Calculations on interstitial Ir in α-quartz SiO2 (P3221) (net spin 0 μB at charge -1 and 1 μB at charge -2, in a metastable form at charge -2) with HISS (remark: such values missed their lab check) yield a vertical photoionization energy (electron release from charge -2) of 2.06 eV and a vertical emission energy if radiative (hole capture at charge -2) of 6.91 eV.
With HSE06 hybrid DFT, we obtain for Y on Hf's site in monoclinic HfO2 (P21/c) (net spin 2 μB at charge +1 and 1 μB at charge 0) (remark: the same atoms are lower as another defect; the host also self-traps holes; such energies were too low in their lab check) a vertical photoionization energy (hole release from charge +1) of 1.52 eV.
Calculations on a selenium atom occupying a nitrogen lattice site (SeN) in β-Si3N4 (N site type: 3 × Si at mean 1.73 Å, spin polarization 0 μB at q = +1 and 1 μB at q = 0, metastable minimum used for q = +1) with DD-r2SCAN (remark: one charge is never the lowest (negative U); such values missed their lab check) yield a vertical photoionization energy (electron release from charge 0) of 5.10 eV and a vertical emission energy if radiative (hole capture at charge 0) of 1.85 eV.
Calculations on an indium-vacancy complex (InSi–VSi) in diamond cubic Si (Fd-3m) (overall spin moment 2 μB when the defect charge is -1, 1 μB when it is -2) with HSE06 hybrid DFT (remark: it has rearranged away from the named sites; the spin is unsure; such energies were too low in their lab check) yield a vertical photoionization energy (electron release from charge -2) of 0.06 eV and a vertical emission energy if radiative (hole capture at charge -2) of 1.08 eV.
With HSE06 hybrid DFT, we obtain for an interstitial carbon atom (C_i) in α-Al2O3 (net magnetization 0 μB (q = +4), 1 μB (q = +3), metastable geometry for q = +3) (remark: the same atoms are lower as another defect; an unsure charge correction; such energies were too low in their lab check) a vertical photoionization energy (electron release from charge +3) of 4.20 eV and a vertical emission energy if radiative (hole capture at charge +3) of 3.92 eV.